Computed values

At the PBEsol level, Ni2SnO4 (Fd-3m, no. 227) (remark: not the ground state) shows an E_form of -1.02 eV per atom.
According to PBEsol, LuNbO4 (P4/nbm) has an E_form of -3.19 eV per atom.
At the HSE06 level, KS8 (I4/mmm, no. 139) shows an E_form of -0.02 eV per atom.
According to HSE06, Mg2CdTi3Ru3Ir3 (Imm2, no. 44) has an E_form of -0.62 eV per atom.